| crystal | space group | method | remark | result |
|---|---|---|---|---|
| K₂MnVBr₆ | P2₁/c, no. 14 | r2SCAN+U+rVV10 | - | mean local plus induced spin moment per Mn atom 5 μ_B; mean local plus induced spin moment per V atom 3 μ_B |
| Sc5CoIn4 | P4/mmm | r2SCAN | - | ρλ along the worst axis 38.8 ×10⁻¹⁶ Ω m²; degree of transport spin polarisation -41 % |
| ZrVF₆ | Fm3̄m, no. 225 | r2SCAN+U | - | largest on-site spin moment (sphere-integrated) 2.26 μ_B |
| AgCu₂HS₂O₁₀ | C2/m, no. 12 | r2SCAN | - | me* 6.30 m0 |
| SrCoF₄ | I4₁/a, no. 88 | r2SCAN+U | - | Vzz at the Sr nucleus -1.26 ×10²¹ V/m²; EFG asymmetry parameter η at the Sr site 0.00; magnitude of the Sr quadrupole coupling constant 9.29 MHz; highest-frequency Sr NQR line 1.55 MHz; Vzz at the Co nucleus 2.42 ×10²¹ V/m²; EFG asymmetry parameter η at the Co site 0.00 |
| Mg14CoVO16 | P4/mmm | r2SCAN+U shifted to the HSE06 gap | - | refractive index n (λ → ∞) 1.74; ε∞ 3.02; index of refraction at 589 nm 1.76; birefringence in the long-wavelength limit 0.014; optical birefringence at 589 nm 0.011; lowest photon energy with direct absorption coefficient α_dir ≥ 1 μm⁻¹ 2.52 eV |
| NpH₂Br | R3̄m, no. 166 | r2SCAN+rVV10 | - | Np 6d orbital occupancy per atom 2.0; Np 5f orbital occupancy per atom 4.2; Np 5f-band center vs. VBM (occupied states) -0.35 eV; H 1s orbital occupancy per atom 1.1; H 1s-band center vs. VBM (occupied states) -3.86 eV; Br 4p orbital occupancy per atom 5.2 |
| SnSb₂Te₄ | Cmcm, no. 63 | r2SCAN+rVV10 | - | Te 5s orbital occupancy per atom 1.8; occupied Te 5s band center relative to the Fermi level -11.15 eV; Te 5p orbital occupancy per atom 4.3; occupied Te 5p band center relative to the Fermi level -2.61 eV |
| cubic Li₃Sb | - | r2SCAN | - | bulk modulus B0 34 GPa |
| Ti₃Ru₄Sn | Pmmm, no. 47 | r2SCAN | - | optical dielectric constant (real part, 633 nm) 23; dielectric loss factor ε″ at 633 nm wavelength 33 |
| C₆H₄N₂O₇U | C2, no. 5 | r2SCAN+rVV10 | - | effective hole mass along a direction tilted 18° from the c axis 9.3 m0; b-axis hole effective mass 16 m0; hole effective mass at 18° from the a* axis 39 m0 |
| C₁₀H₁₀Br₄ | P2₁/c, no. 14 | r2SCAN+rVV10 | - | Bader partial charge averaged over C sites -0.01 e; Bader partial charge averaged over H sites 0.09 e; Bader partial charge averaged over Br sites -0.18 e |
| Sr₃ZnIn₃ | C2/m, no. 12 | r2SCAN | - | nearest-neighbour bond length d(Zn–In) 2.76 Å; dNN(In–In) 2.97 Å; nearest-neighbour bond length d(Sr–In) 3.39 Å |
| Mg₆CoSn₂ | P6̄2m, no. 189 | r2SCAN | - | mean Mg Bader volume 7.7 Å³; mean Co Bader volume 47.1 Å³; mean Sn Bader volume 47.1 Å³ |
| Y₂Cr₂C₃ | C2/m, no. 12 | r2SCAN | - | ħω_p 2.15 eV; root-mean-square Fermi velocity 2.47 ×10⁵ m/s; ρ·λ 27.4 ×10⁻¹⁶ Ω m²; min. plasma freq. 1.54 eV; largest principal plasma frequency 2.95 eV; resistivity scaling figure of merit ρλ for the best axis 14.8 ×10⁻¹⁶ Ω m² |
| NiPt2Te6 | C2/m | r2SCAN+rVV10 | - | DOS at EF with SOC 0.39 per eV per atom |
| Cs₂RbNpBr₆ | P2₁/c, no. 14 | r2SCAN+rVV10 | - | energy offset ΔE to the next same-spin valence band 0.00 eV; energy separation between the spin-up and spin-down valence-band maxima 2.27 eV |
| Rb₂(O₂)Br | C2/m, no. 12 | r2SCAN+rVV10 | - | average volume per atom 28 Å³ per atom |
| Mg₂HfPd₃ | P4/mmm, no. 123 | r2SCAN | - | modulus of elasticity in shear 37.1 GPa; E-modulus 99.9 GPa; Poisson's ratio ν 0.35; volumetric mass density 8.98 g/cm3; bulk modulus 109 GPa; universal elastic anisotropy (AU) 1.2 |
| NbOIBrCl | C2, no. 5 | r2SCAN+rVV10 | - | nearest-neighbour bond length d(Nb–O) 1.80 Å; nearest-neighbour bond length d(Nb–Br) 2.44 Å; nearest-neighbour bond length d(Nb–Cl) 2.55 Å; nearest-neighbour bond length d(Nb–I) 2.65 Å |
| TaIr₄Al₅ | P4/mmm, no. 123 | r2SCAN | - | spectral width of the hyperbolic regime 0.00 eV; mean interband ε″ (800–2500 nm) 31 |
| Bi₄SnSe₇ | P3̄m1, no. 164 | r2SCAN+rVV10 | - | electron eff. mass (ab plane) 0.15 m0; c-axis electron effective mass 1.1 m0 |
| SrNiN | Pnma, no. 62 | r2SCAN | - | net magnetic moment μ 0.1 μB per atom |
| Ba₂Sr₅Ca₂ | C2/m, no. 12 | r2SCAN | - | average volume per atom 57 Å³ per atom |
| Ga₇Al₂ | P3̄1m, no. 162 | r2SCAN | elastically unstable | C11 74.5 GPa; C12 61.7 GPa; C13 55.9 GPa; C33 73.2 GPa; C44 -2.7 GPa; C15 3.6 GPa |
| InSBr | P3m1, no. 156 | r2SCAN+rVV10 | - | me* 0.45 m0 |
| CsAlS₃ | Cc, no. 9 | r2SCAN+rVV10 | - | energy above the hull (EAH) 30 meV per atom; cohesive energy Ec 3.97 eV atom⁻¹; volumetric mass density 2.97 g/cm3 |
| Y₁₂Ni₆Ga | Im3̄, no. 204 | r2SCAN | - | g(EF) 0.90 per eV per atom |
| La₂AgBi | P4/mmm, no. 123 | r2SCAN+rVV10 | - | g(EF) 0.63 per eV per atom |
| CaMn₃O₆ | P2₁/c, no. 14 | r2SCAN+U | - | θCW -82 K |
| Rh₈SnGe₂ | Immm, no. 71 | r2SCAN | - | nearest-neighbour bond length d(Rh–Ge) 2.50 Å; dNN(Rh–Rh) 2.65 Å; nearest-neighbour bond length d(Rh–Sn) 2.70 Å |
| RbPdAlF₆ | Pnma, no. 62 | r2SCAN shifted to the HSE06 gap | - | refractive index n (λ → ∞) 1.50; ε∞ 2.24; index of refraction at 589 nm 1.51; birefringence in the long-wavelength limit 0.033; optical birefringence at 589 nm 0.043; Abbe no. 44 |